beta-manganese monoboride, biaxially strained by -2% in the (100) plane | r²SCAN (remark: without LO-TO splitting) | highest zone-center phonon: 823 cm⁻¹